DFT results

wurtzite AlN, zinc-on-aluminum substitution next to a hafnium-on-aluminum substitution, charge -1, spin 1/2, about Cs symmetry, nucleus: Al with 4 N at 1.87 to 1.90 Å, 5.28 Å from the atom with the most spin by HSE (remark: rough, as it's sensitive to the k-mesh; the isotropic part lacks core polarization) -> a_iso(²⁷Al) 20.0 MHz, axial part b of the aluminum-27 hyperfine interaction (A∥ = A_iso + 2b) 0.91 MHz
α-Al2O3 (space group R-3c), N on O's site next to Zn on Al's site, charge +1, spin 1/2, about C1 symmetry, nucleus: Al with 5 O at 1.85 to 1.96 Å and 1 N at 1.94 Å, 1.94 Å from the atom with the most spin by DD-PBE0 on HSE06 geometries (remark: this charge is never the stable one; the isotropic part lacks core polarization) -> a_iso(²⁷Al) -16.9 MHz, axial part b of the aluminum-27 hyperfine interaction (A∥ = A_iso + 2b) 1.92 MHz